At the r2SCAN meta-GGA level, heavily N-doped Si3Ge (P-4m2) with 0.694% substitution on the Si sublattice (2.5×10²⁰ cm⁻³) (ordered alloy, neutral dopants repeated periodically, site with 4 Si neighbors, r2SCAN lattice constants of the undoped host, site symmetry m (Cs), SOC neglected) (remark: not checked against measurements) shows an energy of the conduction-band valley at fractional position 0.33 along the Γ→Z line relative to the conduction-band minimum, undoped host of 0.189 eV and a doping-induced change in the energy of the conduction valley at 0.33 of the way along Γ→Z relative to the CBM of 0.022 eV.